Calculated properties

When the isolated neutral La–W diatomic system (lowest electronic state found, spin-unrestricted) is calculated with scalar-relativistic MP2 (remark: less sure, as one determinant describes the pair poorly; unlike r2SCAN's), the N_α − N_β at R = 2.2 Å is 1.

We ran DD-RSH-CAM on magnesium replacing silicon (Mg_Si) in 3C-silicon carbide (#216) and found that its no-phonon line energy for electron trapping by the defect in charge state 0 is 1.36 eV, its Franck–Condon shift for electron capture at charge 0 is 0.34 eV, its ⟨ħω⟩ (e⁻ capture, initial q = 0) is 62 meV, its lower bound on the electron–phonon coupling strength (Huang–Rhys S) for electron capture at defect charge 0 is 5.5, its classical electron capture barrier ΔE_b (initial charge 0) is 0.77 eV and its luminescence peak if a centre of charge 0 captures an electron radiatively is 1.02 eV.

When an O atom (bonded to 3 Al at 1.77 to 1.84 Å; 4.7 Å into the amorphous Al2O3 from the interface) in a stack of Al2O3 on In3GaZn2O8 (both amorphous) is calculated with HSE06 ΔSCF (remark: atoms' shifts narrowly missed their lab check; one small model of the interface; includes this model's interface dipole), the O 1s core-electron binding energy shift (ΔCEBE), with the a-In3GaZn2O8 interior average set to zero is 1.38 eV.

We ran harmonic transition-state theory on r2SCAN+rVV10//rev-vdW-DF2 on the dissociation of MoO2Br* into MoOBr* and O* on Si-terminated hexagonal MoSi2(10-11) (remark: the same calculation in rev-vdW-DF2 missed its lab check on barriers; no saddle, as the path falls straight to the products) and found that its log10 of the rate constant of the forward reaction in s⁻¹ at 200 °C is 2.5, its log10 of the rate constant of the forward reaction in s⁻¹ at 300 °C is 4.3, its log10 of the rate constant of the forward reaction in s⁻¹ at 400 °C is 5.5 and its 300 °C reverse rate constant per site at unit coverages, log10(k/s⁻¹) is 4.4.